According to r2SCAN+D4, C<sub>2</sub>H<sub>7</sub>N<sub>3</sub>O<sub>2</sub> [P-1] has an electron effective mass of 3.25 m_e.

At the DD-r2SCANH level, InSiS3 [P-31m] (+2% uniaxial strain along [1-100]) shows a calculated smallest direct gap of 3.229 eV.

At the DFT (PBEsol) level, Al6 Ir5 [Immm] shows a density of states within about 0.4 eV of the Fermi level of 0.260 states/eV per atom, a shear modulus (Hill average) of 110.7 GPa, a Young's modulus (Hill average) of 282.9 GPa, a Poisson's ratio (Hill average) of 0.277, a longitudinal speed of sound in a polycrystal of 5.487 km/s and a transverse speed of sound in a polycrystal of 3.045 km/s.

According to PET-OMAD-S (machine-learned potential), Re1 S1 Te1 [F-43m] has a bulk modulus of 85 GPa.

According to r2SCAN-L, Ga2AlSb3 [F222] (remark: doubtful: it includes the strain energy of another functional's geometry) has a formation energy of 0.07 eV/atom.

At the DFT-LDA level, YLu2Hg3 [P4/mmm] shows a density of states within about 0.2 eV of the Fermi level of 0.902 states/eV per atom.

According to r2SCAN meta-GGA, Bi2 O5 S1 [P1] has a volume of 14.4 Å³/atom.

At the DFT (PBEsol) level, C8 Co1 Eu6 Fe1 [P-1] (remark: doubtful) shows a density of states within about 0.4 eV of the Fermi level of 2.141 states/eV per atom, a spin polarisation near the Fermi level of 85.38 % and a largest spin moment on one atom of 6.639 μB.